## Y₂MgMnO₆ (space group P2₁/c)
DFT-PBE results
largest atom-resolved magnetic moment: 2.40 μB
spontaneous magnetization: 0.00 T
magnetic energy difference ΔE = E_other − E_FM (lowest-energy other order): -3 meV per magnetic atom

## Ba₃MnAsF₅ (space group P4/nmm)
r²SCAN+U results
largest atom-resolved magnetic moment: 4.30 μB
spontaneous magnetization: 0.00 T
magnetic energy difference ΔE = E_other − E_FM (lowest-energy other order): -260 meV per magnetic atom

## SrCeN₂ (space group R3m)
DFT-r2SCAN results
remark: the magnetic order is undecided
largest atom-resolved magnetic moment: 0.31 μB
spontaneous magnetization: 0.01 T
Fermi-level spin polarization magnitude: 73 %
magnetic energy difference ΔE = E_other − E_FM (lowest-energy other order): -1 meV per magnetic atom

## HfFeRh2 (space group Fm-3m)
DFT-r2SCAN results
remark: the magnetic order is undecided
largest atom-resolved magnetic moment: 3.39 μB
spontaneous magnetization: 0.76 T
Fermi-level spin polarization magnitude: 71 %
magnetic energy difference ΔE = E_other − E_FM (lowest-energy other order): 2 meV per magnetic atom